First-principles data

Calculations on the surface reaction MoF6(ads) + H(ads) → MoF5(ads) + HF(ads) on Mo(111) with rev-vdW-DF2 (remark: this method missed its lab check; only an estimate, as no saddle converged; further bonds break past the saddle) yield an E_TS − E_IS, with the reactants adsorbed separately as the initial state of 0.28 eV.
Calculations on the reaction Ru(cymene)(chd)* + O* → Ru(cyclo[C(CH(CH3)2)CHCHC(CH2)CHCH])(chd)* + OH* on Ru(0001) (chd: 1,3-cyclohexadiene, cymene: p-cymene) with r2SCAN+rVV10//rev-vdW-DF2 (remark: the same calculation in rev-vdW-DF2 missed its lab check) yield an E_TS − E_IS, with the reactants adsorbed separately as the initial state of 1.52 eV.